Computed values

[BLYP] Cs2AgSbCl6 double perovskite in Fm-3m: effective mass of electrons = 0.37 m_0
[GGA-PBE] Cd4Se3Te in P3m1, (0001) in-plane biaxial strain of +2.4%: E_strain = 7.280 meV per atom, ⟨σ_∥⟩ (tension positive) = 1.641 GPa